Computed values

Compound & Symmetry & Case & Theory & Result \\
\hline
SiGe2N4 & P21/m & at 12 GPa & DFT (PBEsol) & longest distance from N to its first shell of neighbours 1.826 Å; change in volume -5.157 % \\
monoclinic Ti₅ZrN₆ & C2/m & -2% (001) biaxial strain & DFT (PBE) & longest distance from N to its first shell of neighbours 2.230 Å; strain normal to the (001) plane 1.217 % \\
monoclinic In₃Sc₄N₇ & C2/m & +2% strain applied along the [010] axis & DFT (PBE) & longest distance from N to its first shell of neighbours 2.348 Å; mean transverse strain -0.543 % \\
monoclinic SnGeSi₄N₈ & Pm & -3% strain applied along the [001] axis & DFT (PBEsol) & longest distance from N to its first shell of neighbours 1.995 Å; mean transverse strain 0.774 % \\
monoclinic GeSi₅N₈ & Pm & +2% (001) biaxial strain & DFT (r2SCAN) & longest distance from N to its first shell of neighbours 1.845 Å; strain normal to the (001) plane -1.467 % \\
orthorhombic TaZrHf₆N₈ & Fmm2 & +3% (100) biaxial strain & DFT (PBEsol) & longest distance from N to its first shell of neighbours 2.344 Å; strain normal to the (100) plane -1.505 % \\
monoclinic AlScY₆N₈ & C2/m & -0.5% (001) biaxial strain & DFT (PBEsol) & longest distance from N to its first shell of neighbours 2.418 Å; strain normal to the (001) plane 0.302 % \\
monoclinic Sn₃Ge₂SiN₈ & Pm & +1% (001) biaxial strain & DFT (r2SCAN) & longest distance from N to its first shell of neighbours 2.098 Å; strain normal to the (001) plane -0.978 % \\
orthorhombic InSc₄N₅ & Immm & - & DFT (PBEsol) & longest distance from N to its first shell of neighbours 2.321 Å \\
orthorhombic AlBN₂ & Amm2 & under 0.5 GPa pressure & rVV10 & longest distance from N to its first shell of neighbours 1.713 Å; change in volume -1.538 % \\
alpha-NaH2N & Fddd & - & DFT (PBEsol) & longest distance from N to its first shell of neighbours 1.035 Å \\
monoclinic MoWHf₂N₄ & C2/m & +1.2% strain applied along the [010] axis & DFT (r2SCAN) & longest distance from N to its first shell of neighbours 2.261 Å; mean transverse strain -0.291 % \\